Calculated properties

compound; case; theory; remark; result
initially bare Si0.5Ge0.5(100), with buckled dimers (p(2×2)), after adsorbing 3.3 F per nm²; reaction F(g) → F(surface), 1.23 nm^2 surface supercell; rev-vdW-DF2//r2SCAN+rVV10; "r2SCAN+rVV10 missed its lab check on metals; one random arrangement of the alloy"; average reaction energy from zero to this coverage -5.57 eV
initially bare wurtzite ZnO(10-10) with 4.5 O per 100 Å² each replaced by 2 Cl; reaction O(surface) + 2 HCl(g) → 2 Cl(surface) + H2O(g), 1.34 nm^2 surface supercell; HSE06//r2SCAN+rVV10; "not checked against measurements; a rebuilt layer, which a real surface needn't reach"; "average reaction energy from zero to this coverage -2.18 eV; average ΔE of reaction over the coverage range from 3.0 per nm² to the present coverage -1.80 eV"
initially bare bixbyite In2O3(111), after adsorbing 10.1 HF per nm²; reaction HF(g) → HF(surface, split or whole), 1.78 nm² cell; rev-vdW-DF2//r2SCAN+rVV10; "not checked against measurements; a rebuilt layer, which a real surface needn't reach"; "average reaction energy from zero to this coverage -1.13 eV; average ΔE of reaction over the coverage range from 6.8 per nm² to the present coverage -0.85 eV"
AlN(10-10), with one NH2 on each top Al and one H on each top N, after replacing 4.3 NH2 per nm² by F; reaction NH2(surface) + 1/2 F2(g) → F(surface) + 1/2 N2(g) + H2(g), 0.93 nm^2 surface supercell; HSE06//r2SCAN+rVV10; not checked against measurements; average reaction energy from zero to this coverage -3.18 eV